Simulation summary

Crystal & Space group & Theory & Remark & Highest optical phonon frequency at Γ [cm-1] \\
\hline
AlGaCuPt & F$\bar{4}$3m & GGA-PBEsol & without LO-TO splitting & 260 \\